Compound & Symmetry & System & Theory & Remark & Result \\
\hline
GaAs & F-43m & Si substituting for Ga at the (111) coherent twin boundary, rotational twin, +1 charge state, energy zero at its bulk site on the lower-energy side of the polar interface & HSE06 on r2SCAN geometries (VASP) & not checked against measurements; uncertain by about 0.005 eV from the potential step across the fault & relative energy of the site in a hexagonally stacked layer 1.2 Å from the fault centre towards the anion-terminated face 0.006 eV; relative energy of the site with local cubic stacking 2.0 Å from the fault midplane on the cation-face side -0.016 eV \\
Si & Fd-3m & B substituting for Si at the (111) coherent twin boundary, charge q = -1, vs. the same site in the bulk crystal & r2SCAN (VASP) & not checked against measurements & site energy at 1.2 Å from the fault center (hexagonal stacking) 0.053 eV; site energy at 2.0 Å from the fault center (cubic stacking) 0.014 eV; site energy at 4.3 Å from the fault center (cubic stacking) 0.004 eV; site energy at 5.1 Å from the fault center (cubic stacking) -0.002 eV; site energy at 7.5 Å from the fault center (cubic stacking) 0.001 eV \\
Au & Fm-3m & H interstitial at the (111) ISF, with respect to its lowest-energy site in the bulk & PBEsol on rescaled r2SCAN geometries (VASP) & not checked against measurements & site energy at 3.0 Å from the fault center with 4 Au neighbors -0.043 eV \\
InP & F-43m & Sn on P's site at the intrinsic stacking fault on (111), charge -1, relative to its site in the bulk on the polar fault's lower-energy side & PBEsol on rescaled r2SCAN geometries (VASP) & not checked against measurements; uncertain by about 0.005 eV from the potential step across the fault & relative energy of the site in a hexagonally stacked layer 0.4 Å from the fault centre towards the anion-terminated face 0.018 eV; relative energy of the site with local hexagonal stacking 3.0 Å from the fault midplane on the cation-face side 0.028 eV; segregation energy E_seg (negative if favorable) in locally cubic stacking, 3.9 Å from the fault center on the anion-face side 0.007 eV \\